Simulation summary

Calculations on CdZn4Te5 (P3m1) with PET-OMat-S (machine-learned potential) yield a lowest optical phonon at the zone centre (negative if imaginary) of 15.22 cm⁻¹. Calculations on SrAgRhH6 (F-43m) with GGA-PBEsol yield a lowest optical phonon at the zone centre (negative if imaginary) of -183.1 cm⁻¹, a mean electronic relative permittivity of 5.603, a long-wavelength refractive index (mean over directions) of 2.367 and a birefringence (extraordinary less ordinary index) of 0.000. With HSE, we obtain for L21 Ru2SiV (at p = 7.5 GPa) (remark: not the ground state) a lowest optical phonon at the zone centre (negative if imaginary) of 255.3 cm⁻¹. With GGA-PBEsol, we obtain for ScZrV2Bi2 (I4mm) a lowest optical phonon at the zone centre (negative if imaginary) of 70.08 cm⁻¹. With r²SCAN, we obtain for β-Mg2Si a lowest optical phonon at the zone centre (negative if imaginary) of 266.5 cm⁻¹, a mean lattice thermal conductivity at 300 K of 12.89 W/(m K) and a mean lattice thermal conductivity at 300 K with a single isotope of each element of 13.99 W/(m K). In experiments on Mg2Si (Fm-3m), the thermal conductivity is 7.9 W/(m K) (antifluorite, lattice part). Calculations on Lu3Si2N3O4 (I-4m2) with MACE-MPA-0 (machine-learned potential) yield a lowest optical phonon at the zone centre (negative if imaginary) of 40.74 cm⁻¹. Calculations on Cu2Ta3 (I4/mmm, no. 139) with PET-OMat-S (machine-learned potential) yield a lowest optical phonon at the zone centre (negative if imaginary) of 91.60 cm⁻¹. Calculations on Cu6TaVZn4 (I4/mmm, no. 139) with GGA-PBEsol yield a lowest optical phonon at the zone centre (negative if imaginary) of 86.23 cm⁻¹. Calculations on AgV3 (Pm-3n, no. 223) with r²SCAN (remark: doubtful) yield a lowest optical phonon at the zone centre (negative if imaginary) of 112.0 cm⁻¹. With SevenNet-0 (machine-learned potential), we obtain for O2SbSc4Te (P-6m2, no. 187) a lowest optical phonon at the zone centre (negative if imaginary) of 55.93 cm⁻¹. With HSE, we obtain for Al5AsSb4 (R3m, no. 160) a lowest optical phonon at the zone centre (negative if imaginary) of 41.21 cm⁻¹. Calculations on GaAl2B2N5 (Imm2) (at 2 GPa) with GGA-PBEsol yield a lowest optical phonon at the zone centre (negative if imaginary) of 180.1 cm⁻¹, a mean lattice thermal conductivity at 300 K of 58.70 W/(m K) and a mean lattice thermal conductivity at 300 K with a single isotope of each element of 61.26 W/(m K). With r²SCAN, we obtain for epsilon-FeSi-type NiSi (uniaxially strained by +2.4% along [001]) a lowest optical phonon at the zone centre (negative if imaginary) of 97.60 cm⁻¹. With r²SCAN, we obtain for Ag2AlBa2 (Immm, no. 71) a lowest optical phonon at the zone centre (negative if imaginary) of 64.69 cm⁻¹. With r²SCAN, we obtain for C3Mo2Ti2 (C2/m, no. 12) a lowest optical phonon at the zone centre (negative if imaginary) of 185.8 cm⁻¹. With PET-OMat-S (machine-learned potential), we obtain for PPdY (P63/mmc, no. 194) (+2% equibiaxial strain in (0001)) a lowest optical phonon at the zone centre (negative if imaginary) of 41.65 cm⁻¹. With r²SCAN, we obtain for GaIn2N5Y2 (R-3m, no. 166) (-2.25% equibiaxial strain in (10-10)) a lowest optical phonon at the zone centre (negative if imaginary) of 28.89 cm⁻¹. Calculations on Mo3Nb2 (R-3m, no. 166) (at p = 4 GPa) with HSE yield a lowest optical phonon at the zone centre (negative if imaginary) of 211.1 cm⁻¹. Calculations on SiCl3Br (Pmn21) with HSE06+D3(BJ) yield a lowest optical phonon at the zone centre (negative if imaginary) of 30.81 cm⁻¹. Calculations on CoSiTa4 (I422, no. 97) with GGA-PBEsol yield a lowest optical phonon at the zone centre (negative if imaginary) of 90.53 cm⁻¹. With HSE, we obtain for LuScB2O6 (R-3) (+1% uniaxial strain along [0001]) a lowest optical phonon at the zone centre (negative if imaginary) of 134.2 cm⁻¹. With GGA-PBEsol, we obtain for SrAgCuZn (R3m) a lowest optical phonon at the zone centre (negative if imaginary) of 76.46 cm⁻¹, a resistivity from phonons at 300 K (in the basal plane) of 8.228 μΩ cm, a resistivity from phonons at 300 K (along c) of 28.83 μΩ cm, an electron-phonon coupling constant λ of 0.366 and an electrons' mean free path at 300 K of 11.22 nm. Calculations on Ag2BaS2Se2Sn (C2, no. 5) with r²SCAN yield a lowest optical phonon at the zone centre (negative if imaginary) of 39.87 cm⁻¹. With r²SCAN+rVV10, we obtain for SnBi2Te4 (R-3m) a lowest optical phonon at the zone centre (negative if imaginary) of 28.50 cm⁻¹.